Calculated properties

| Compound | Space group | Theory | ⟨d⟩ from the Cu site to its 14 NNs [Å] |
|---|---|---|---|
| Pd6CuIn2 | C2/m | DFT (PBEsol) | 2.880 |